Compound  Functional  Zero-field splitting D [MHz]  Contact coupling a of ¹³C at C1 [MHz]  Dipolar coupling b of ¹³C at C1 [MHz]
NV⁻ center in 3C-SiC with one side and one back Sn atom under (0, +2, −2)% strain  Ours   (PBE, 216 sites)  982.7  125  17.8